Calculated properties

At the PBEsol ΔSCF on r²SCAN+rVV10 geometries level, an O atom (in OH; bonded to H, and to Si of the surface) of reacted atomic O (turned into OH (with H from the slab, on Si)) on α-cristobalite SiO2(101) with 4.9 Si-H per nm² (coverage 0.61 per nm²) (remark: its lab check passed, but had no case like this; other products may be lower) shows an O 1s binding energy (referenced to the vacuum level of the adsorbate-free surface, calibrated to one measured line) of 538.52 eV and an oxygen 1s core-electron binding energy shift (ΔCEBE) from the same level in the substrate of 0.81 eV.